DFT results

Ru (ruthenium) (P6_3/mmc), under uniaxial compression along [10-10], all other stress components relaxed by DFT (r2SCAN) (remark: past the first instability in r2SCAN) => true compressive stress at 11% compression 65.9 GPa, true compressive stress at 12% compression 67.1 GPa, true compressive stress at 12.2% compression 66.7 GPa, true compressive stress at 12.5% compression 64.6 GPa, true compressive stress at 12.8% compression 64.5 GPa
MoF6 on chlorinated monoclinic HfO2(-111) with 2.3 singly coordinated (terminal) and 6.9 bridging Cl per nm², non-dissociative adsorption, θ = 0.76 nm⁻² by rev-vdW-DF2//r2SCAN+rVV10 (remark: not checked against measurements) => adsorption energy (negative if bound) -0.24 eV
amorphous Hf0.5Zr0.5O2 on amorphous SiO2, Zr atom (bonded to 6 O at 1.99 to 2.58 Å; 5.7 Å into the amorphous Hf0.5Zr0.5O2 from the interface) in a stack by PBEsol ΔSCF on HSE06 geometries (remark: atoms' shifts narrowly missed their lab check; one small model of the interface) => core-level shift (CLS) of Zr 3d from its mean binding energy at interior sites of the amorphous Hf0.5Zr0.5O2 -0.05 eV, initial-state contribution to the Zr 3d core-level shift relative to the mean line inside the amorphous Hf0.5Zr0.5O2 -0.07 eV, electronic relaxation contribution to the Zr 3d BE shift from the average over interior zirconium atoms of the amorphous Hf0.5Zr0.5O2 0.02 eV
Mo3Al (Pm-3n), O migration by the interstitial mechanism by r2SCAN + harmonic transition-state theory (remark: not checked against measurements) => log₁₀ D (D in m²/s) at 100 °C -12.7, log₁₀ D (D in m²/s) at 400 °C -10.0, log₁₀ D (D in m²/s) at 800 °C -8.8, Arrhenius activation energy Ea of diffusion at 400 °C 0.44 eV, common logarithm of the diffusion frequency factor D₀ in m²/s at 400 °C -6.7
CH3C(CH)CH(ads) → CH3CCH(ads) + CH(ads) on Mo(110) by rev-vdW-DF2 (remark: this method missed its lab check) => activation energy (Ea) relative to the adsorbed reactant state 0.27 eV
4H-silicon carbide, defect pair of a H interstitial defect and P substituting for C (H_i–P_C), ground-state structure at each charge state q by hybrid DFT (HSE06) (remark: not checked against measurements) => V_rel (q = 0) 14.1 Å³, formation energy sensitivity to equibiaxial tensile strain in the (001) plane for the defect with charge 0, ∂E_form/∂ε -351 meV/%, minimum ∂E_form/∂ε over orientations, uniaxial tension along [100] with lateral relaxation, charge state 0 -141 meV/%, dE_f/dε for uniaxial stress ∥ [100] (ε > 0 in tension, q = 0, max. over orientations) -138 meV/%
Al2O3 (R-3c), corundum-type structure, in shear on (0001) along [-1100], other stresses relaxed by RPBE (remark: not checked against measurements; in r2SCAN an instability sets in before the peak) => engineering shear strain γm corresponding to the stress maximum 21 %
Sc4Ir7Ge6 (Im-3m), at the r2SCAN equilibrium geometry by r2SCAN+SOC => areal ballistic conductance for transport normal to the (001) plane 0.274 ×10¹⁵ S/m², areal ballistic conductance for transport normal to the (110) plane 0.296 ×10¹⁵ S/m², areal ballistic conductance for transport normal to the (111) plane 0.304 ×10¹⁵ S/m²
TiN(111), with a full layer of O in the places of the next N, and H on one O in three, O atom (bonded to H, and to Ti of the surface) of intact adsorbed OH, coverage 1.08 per nm² by r2SCAN ΔSCF on r2SCAN+rVV10 geometries (remark: not checked against measurements; an idealized termination; at best metastable, as a reacted form is lower; a bond of the surface opens) => XPS chemical shift of O 1s vs. O bonded to 2 H in H2O(g) (adsorbate-free surface work function added) -3.98 eV, initial-state O 1s CLS vs O bonded to 2 H in H2O(g), after adding Φ of the adsorbate-free surface 0.25 eV, screening contribution ΔE_scr to the O 1s XPS shift from O with 2 H nearest neighbours in H2O vapour, after adding the surface's pre-adsorption work function -4.23 eV
near-interface oxygen vacancy in a-ZrO2/a-Al2O3, d = 2.0 Å from interface 2 into a-Al2O3, first shell 3 Al / 1 Zr, EF = EV (a-ZrO2), μ ref. O2 molecule by DFT (r2SCAN) (remark: one site in one model; includes a wider rearrangement of the stack; not converged with the cell's size; not checked against measurements) => formation energy, charge state +1 3.67 eV
OH-terminated amorphous SiO2 (4.1 OH nm⁻²), band of the bend of OH bonded to Si (mixed with the Si-O stretch of OH bonded to Si; one mode per cell) at the reacting site before the step O-H* + (O)2HfCl2* → (O)3HfCl* + HCl (earlier: HfCl4 binds at O-H and loses Cl as HCl, then the grafted group loses Cl as HCl to another O-H), in-plane cell area of 1.5 nm² by DFT (PBEsol) (remark: not checked against measurements; one small patch, and a learned potential made the glass; rough, from few k-points) => IR band intensity per simulation cell (sum over both field directions parallel to the surface) 160 km/mol
O-vacancy defect in a-In-Ga-Zn-O of metal composition In:Ga:Zn = 3:1:2 (atomic), 168-atom supercell, sample 4 by HSE06 + transition-state theory with r2SCAN prefactors (remark: a learned potential made the glass; not checked against measurements; corrected for the glass's own relaxation) => activation energy of the defect's diffusivity at charge +2, 100 to 400 °C 1.76 eV, log10 of the diffusion pre-exponential factor D0 in cm²/s, charge state +2, 100 to 400 °C -0.5
amorphous Ga-Zn-O with Ga:Zn = 1:1, Zn atom (bonded to 4 O; to 5 O without the defect; 3.95 Å from the defect) at interstitial H (charge -1; as a hydroxyl; nearest metals Ga at 2.4 Å, Zn at 2.4 Å, Zn at 2.7 Å, Zn at 3.1 Å and Zn at 3.2 Å) by LAK on r2SCAN geometries (remark: such values missed their lab check; a learned potential made the glass; metals trap two of the electrons, and in HSE06 such forms are almost never as stable as charge +1; includes a lasting rearrangement of the glass; the sign means little, as η is near 1) => nuclear quadrupole coupling constant C_Q of ⁶⁷Zn 22.1 MHz
amorphous multicomponent oxide with In, Ga and Zn cations in a mole ratio of 4:1:1, mean spectrum of 32 random O atoms, defect-free model, absolute energies fixed by the experimental peak of ZnO, 1 eV broadening applied by r2SCAN with a full core hole (remark: such values missed their lab check; a learned potential made the glass) => oxygen K-edge XAS onset (0.25 Mb cross-section threshold) 531.73 eV, E_centroid (O K-edge XAS, 528–548 eV) 538.36 eV, photon energy of the 1st of 2 absorption maxima at the oxygen K edge 533.8 eV, position of the 2nd of 2 oxygen K-edge absorption peaks 537.5 eV
amorphous In-Ga-Zn oxide (In:Ga:Zn = 1:4:1), In atom (with a share of the trapped electrons; neighbours O at 2.09, 2.14, 2.24, 2.31 and 2.59 Å; nearest metal In at 2.82 Å; 3.92 Å from the defect) at interstitial H (charge -1; as a hydroxyl; nearest metals Ga at 2.4 Å, Ga at 2.5 Å, In at 2.6 Å, Ga at 2.7 Å and In at 2.9 Å) by DFT (r2SCAN) (remark: such values missed their lab check, which had only other elements; a learned potential made the glass; metals trap two of the electrons, and in HSE06 such forms are almost never as stable as charge +1; includes a lasting rearrangement of the glass; the sign means little, as η is near 1) => QCC C_Q for In-115 171 MHz, quadrupolar asymmetry 0.93
the gas-phase dissociation ScF2 → ScF + F by r2SCAN-D4//ωB97X-D3(BJ) (remark: not checked against measurements) => ΔE_diss(0 K) 6.60 eV
cubic calcium fluoride, B substituting for Ca (BCa) by hybrid DFT (HSE06) => minimum B–F interatomic distance in charge state +1 1.41 Å, off-centre displacement of the B atom at charge +1 0.02 Å, minimum B–F interatomic distance in charge state -1 1.29 Å, off-centre displacement of the B atom at charge -1 1.29 Å, minimum B–F interatomic distance in charge state -2 1.30 Å, off-centre displacement of the B atom at charge -2 1.49 Å
Pt3Bi2S2 (I2_13), at the r2SCAN equilibrium geometry by LAK + Boltzmann transport with a constant mean free path (remark: the same calculation in r2SCAN missed its lab check) => low-field Hall coefficient R0 at T = 295 K 1.35 ×10⁻¹⁰ m³/C
a 5-atom Ni cluster on bare tetragonal W2N(001), of the β-Mo2N type, lowest flat-lying form by DFT (PBEsol) (remark: the surface is metastable, as it has a lower form) => minimum Ni–Ni distance within the cluster 2.55 Å, shortest distance to a surface N atom 1.83 Å, cluster net charge from Bader analysis -1.43 e, cluster-projected net spin moment, Hirshfeld scheme 0.0 μ_B, cluster adhesion energy referenced to the unrelaxed gas-phase cluster in its supported shape (positive means bound) 20.09 eV
amorphous WO3 surface bearing 4.1 OH groups per square nanometer, a model of the native oxide on W metal, reaction O-H* + Ru(EtCp)2 → O-Ru(EtCp)* + EtCpH (Ru(EtCp)2 = bis(ethylcyclopentadienyl)ruthenium) at a full inhibitor layer of acetic acid (bound by AcOH + OH* → C2H3O2* + H2O; 3.4 per nm²), A = 1.46 nm², P = 10 Pa by transition-state theory on rev-vdW-DF2//r2SCAN+rVV10 (remark: not checked against measurements; from a constrained structure, not a true saddle; one patch of a glass that a learned potential made; with estimated vibrations) => Arrhenius activation energy Ea with the adsorbed state as initial state, T = 250 °C 2.96 eV, log10 of the rate constant from the adsorbed state in s⁻¹ at 250 °C -15.4, log10 of the rate constant of the reverse reaction in s⁻¹ at 250 °C -0.9, log10 of the reaction probability per surface collision at 250 °C -27.1
H-terminated Si(100)-(2×1) with one H per dimer atom, reaction Si-H* + Ru(EtCp)(dmpd) → Si-Ru(EtCp)* + Hdmpd (ligand exchange on a hydrogen-ended surface; dmpd = 2,4-dimethylpentadienyl), A = 1.18 nm² per surface cell by r2SCAN+rVV10 (remark: not checked against measurements) => adsorption energy prior to reaction, negative for binding -0.58 eV, reaction energy ΔE, separated reactants → separated products 0.93 eV, ΔE_rxn from the separated reactants to the separated products, at the most favourable site found 0.86 eV, energy of reaction from isolated reactants to adsorbed products, before any product desorbs -0.61 eV, product desorption energy 1.54 eV
the gas-phase ion-pair formation e⁻ + Ru(PhEt)(dmbd) → Ru(dmbd)⁻ + PhEt⁺ + e⁻, PhEt: ethylbenzene, dmbd: 2,3-dimethylbutadiene by PBE0-D3(BJ)//ωB97X-D3(BJ) (remark: not checked against measurements) => thermodynamic threshold (T = 0 K) 11.23 eV
zinc-blende boron phosphide, Co substituting for B (CoB) by DD-RSH-CAM (remark: less sure for a partly filled d or f shell; this method missed its lab check) => E(+/0) - E_VBM 0.46 eV, E_CBM - E(+/0) 1.49 eV, E(0/−) - E_VBM 0.92 eV, E_CBM - E(0/−) 1.04 eV
polar orthorhombic (Pca21) HfO2 with Mg on 3.12% of the cation sites and compensating vacancies on 1.56% of the O sites, (111) film at +3% biaxial strain, one quasi-random Hf31MgO63 cell, single domain, axis 1 the long one and 3 along the polarization as counted from fluorite by DFT (LDA) (remark: not checked against measurements; functionals disagree widely) => piezoelectric modulus e33 -1.08 C/m²
ZnInGaO4 (indium gallium zinc oxide) (R3m), Si substituting for In (SiIn), at the chemical-potential limit giving the lowest formation energy, Δμ(Si) = -3.15 eV, Δμ(In) = -0.02 eV (elemental references) by r2SCAN with HSE06 band edges + a hydrogenic model with r2SCAN's band mass (remark: not checked against measurements) => defect formation energy ΔHD,q (q = 0, EF = EV) 2.13 eV
Rh (rhodium) (Fm-3m), free-standing (111) slab, 2.2 nm thick,, thickness of 10 atomic planes by DFT (r2SCAN) (remark: magnetic here, unlike the bulk, perhaps spuriously; functionals differ widely on its moments) => max. site magnetic moment 0.27 μ_B, lowest signed atom-resolved magnetic moment (positive along the largest moment) -0.27 μ_B, sum of local magnetic moments per 10-atom cell 0.00 μ_B
β-Si3N4(0001) with 6.0 OH and 6.0 NH per nm², (1-ethyl-1,4-cyclohexadiene)(ethylbenzene)ruthenium adsorbed, 1.50 nm² cell by r2SCAN+rVV10 (remark: the slab has a lower form) => shift in the slab cell's dipole moment caused by adsorption (positive end towards vacuum counted as positive) 0.71 e Å, ZPE correction to the adsorption energy 0.04 eV, ΔS_ads (harmonic, 250 °C, 1 bar) -200 J/(mol K)
dissociative electron attachment to gas-phase SiH2(NCO) yielding H⁻ and SiH(NCO) by r2SCAN-D4//ωB97X-D3(BJ) (remark: not checked against measurements) => thermodynamic threshold (T = 0 K) 2.08 eV
amorphous SiBCN with 8% H (modelled as Si28B24N54C8H10), reaction B-N + NH3 → B-NH2 + H-N of one molecule with one B-N bond, at one 1.46 Å bond picked for a low transition state, with the attacked B bonded to 1 N and 2 C, and the leaving N to 1 B and 2 Si at angles of 98° and 130° to the bond by rev-vdW-DF2 on r2SCAN+rVV10 geometries (remark: not checked against measurements; the glass is a bond-switching model; this glass's gap and easiest reactions may be those of defects) => reactant complex energy with respect to the isolated molecule and the empty glass -1.21 eV
reactant complex of the gas-phase ligand exchange Ru(Me-amd)2(CO)2 + Al(CH3)3 → Ru(Me-amd)(CH3)(CO)2 + Al(Me-amd)(CH3)2, singlet; Me-amd: N,N'-dimethylacetamidinate by PW6B95-D3(BJ)//ωB97X-D3(BJ) (remark: not checked against measurements) => enthalpy change from the free reactants at 298 K -99.2 kJ mol⁻¹
polar orthorhombic (Pca21) ZrO2 with Sn on 6.25% of the cation sites and uncompensated vacancies on 3.12% of the O sites, stress-free, one quasi-random Zr30Sn2O62 cell, single domain, axis 1 the long one and 3 along the polarization as counted from fluorite by DFT (LDA) (remark: not checked against measurements) => elastic modulus C44 78 GPa, elastic modulus C55 84 GPa, elastic modulus C66 108 GPa
reconstructed fluorinated monoclinic ZrO2(-111) surface bearing F, after replacement of 1.5 O atoms per nm² with 2 F each, reaction O(surface) + F2(g) → 2 F(surface) + 1/2 O2(g), surface area of 1.33 nm² per cell by RPBE//r2SCAN+rVV10 (remark: not checked against measurements; a rebuilt layer, which a real surface needn't reach) => mean reaction energy between zero coverage and this coverage -4.39 eV